First-principles data

Ca adatom on free-standing monolayer 2H-WS$_{2}$
functional: rev-vdW-DF2
ground-state charge for electron chemical potential at midgap: 1 e